First-principles data

With PBE, we obtain for hexagonal TiTa4SiC4 [P63mc, hexagonal] (non-spin-polarized) a formation energy of -0.6 eV/atom.
Calculations on triclinic YInF6 [P-1, triclinic] with r2SCAN yield a net magnetic moment of 0.0 μB/atom.